Simulation summary

transition-state theory on HSE06-D3(BJ)//r2SCAN+rVV10 gives the reaction GeH4(g) → GeH3* + H* (dissociative adsorption) at the two atoms of one dimer (bare Si and bare Si) on clean Si(001)-2×1 at an in-plane strain of −3.0% (2.22 nm² cell) (remark: r2SCAN+rVV10 missed its lab check on barriers) a log10 of the rate of crossing the barrier in s⁻¹ (from the gas at 1 Torr, per free site, 400 °C) of 3.6, a log10 of the rate of crossing the barrier in s⁻¹ (from the gas at 1 Torr, per free site, 600 °C) of 3.5, a log10 of the rate of crossing the barrier in s⁻¹ (from the gas at 1 Torr, per free site, 800 °C) of 3.5, a log10 of the rate of crossing the barrier in s⁻¹ (from the gas at 1 Torr, per free site, 1000 °C) of 3.5, a log10 of the rate constant of crossing the barrier in s⁻¹ (from the adsorbed state, 400 °C) of 9.2 and a log10 of the rate constant of crossing the barrier in s⁻¹ (from the adsorbed state, 600 °C) of 9.8. transition-state theory on rev-vdW-DF2//r2SCAN+rVV10 predicts that the etch step (*O)SiF3 + COF2(g) → *OCOF + SiF4(g) (COF2 breaking the last Si-O back bond; once the site has reacted with 1 HF) on SiO2(0001) (α-quartz, 9.7 geminal SiOH/nm²) (1.44 nm² cell) (remark: r2SCAN+rVV10 missed its lab check on barriers) has a log10 of the rate of crossing the barrier in s⁻¹ (from the gas at 1 Torr, per free site, 25 °C) of -44.7, a log10 of the rate of crossing the barrier in s⁻¹ (from the gas at 1 Torr, per free site, 250 °C) of -26.0, a log10 of the rate of crossing the barrier in s⁻¹ (from the gas at 1 Torr, per free site, 600 °C) of -15.8, a log10 of the rate constant of crossing the barrier in s⁻¹ (from the adsorbed state, 25 °C) of -36.3 and a log10 of the rate constant of crossing the barrier in s⁻¹ (from the adsorbed state, 250 °C) of -16.5.